When Co5Li3O8 (No. 10) is calculated with r2SCAN+U, the density ρ is 5.45 g/cc and the E_hull (compound itself excluded from the hull) is 67 meV/atom.

When LiMn2O6As (No. 2) is calculated with r2SCAN+U, the density ρ is 4.42 g/cc and the E_hull (compound itself excluded from the hull) is 23 meV/atom.

We ran DFT (r2SCAN) on Cs2HgSn (Cmcm) and found that its density ρ is 5.20 g/cc, its E_hull (compound itself excluded from the hull) is -15 meV/atom and its energy of cohesion is 1.62 eV atom⁻¹.

When FeMn2TlSe4 (No. 3) is calculated with DFT (r2SCAN), the density ρ is 4.90 g/cc and the energy of cohesion is 3.62 eV atom⁻¹.

We ran DFT (PBE) on MnScGe (No. 189) and found that its density ρ is 5.81 g/cc, its E_hull (compound itself excluded from the hull) is 3 meV/atom, its energy of cohesion is 4.47 eV atom⁻¹ and its N(EF) is 0.54 per eV per atom.

When CaGeSe2 (Pm) is calculated with r2SCAN+rVV10, the density ρ is 4.49 g/cc, the E_hull (compound itself excluded from the hull) is 37 meV/atom and the energy of cohesion is 4.17 eV atom⁻¹.

When Fe3MnCsF12 (No. 160) is calculated with DFT (r2SCAN), the density ρ is 3.38 g/cc, the E_hull (compound itself excluded from the hull) is -2 meV/atom and the energy of cohesion is 4.44 eV atom⁻¹.

When ScCu3S3 (No. 148) is calculated with r2SCAN+rVV10, the density ρ is 4.91 g/cc, the E_hull (compound itself excluded from the hull) is 8 meV/atom and the energy of cohesion is 4.64 eV atom⁻¹.

When GeSi2O6 (No. 121) is calculated with DFT (r2SCAN), the density ρ is 2.18 g/cc, the E_hull (compound itself excluded from the hull) is 53 meV/atom and the energy of cohesion is 5.93 eV atom⁻¹.

We ran DFT (PBE) on Sc2AlSi (Fm-3m) and found that its density ρ is 3.22 g/cc, its E_hull (compound itself excluded from the hull) is 270 meV/atom, its energy of cohesion is 4.46 eV atom⁻¹ and its N(EF) is 0.75 per eV per atom.

We ran r2SCAN+rVV10 on SnThAc2Se3 (No. 9) and found that its density ρ is 8.40 g/cc, its E_hull (compound itself excluded from the hull) is 103 meV/atom and its energy of cohesion is 5.45 eV atom⁻¹.

In the lab, Mn2SnS4 (tetragonal) shows a density of 4.15 g/cm³ (calculated from X-ray cell). We ran r2SCAN+rVV10 on Mn2SnS4 (Cmmm) and found that its density ρ is 4.28 g/cc, its E_hull (compound itself excluded from the hull) is 2 meV/atom and its energy of cohesion is 4.09 eV atom⁻¹.

We ran DFT (PBEsol) on Pd2NpGe2 (No. 129) and found that its density ρ is 11.00 g/cc and its N(EF) is 1.61 per eV per atom.

When Y2RbF7 (No. 227) is calculated with DFT (PBE), the density ρ is 3.85 g/cc, the E_hull (compound itself excluded from the hull) is 32 meV/atom and the energy of cohesion is 5.58 eV atom⁻¹.

In experiments on CoSiO3 (orthopyroxene, Pbca), the density is 4.222 g/cm³. When cobalt metasilicate (No. 4) is calculated with r2SCAN+U, the density ρ is 3.40 g/cc and the E_hull (compound itself excluded from the hull) is 22 meV/atom.

When Mn2O3 (cubic, Ia-3) is measured, the density is 5 g/cm³ (298 K). When Mn2O3 (phase not stated) is measured, the cohesive energy is 4.71 eV per atom (heats of formation). We ran DFT (r2SCAN) on manganese sesquioxide (No. 15) and found that its density ρ is 5.14 g/cc, its E_hull (compound itself excluded from the hull) is 29 meV/atom and its energy of cohesion is 5.04 eV atom⁻¹.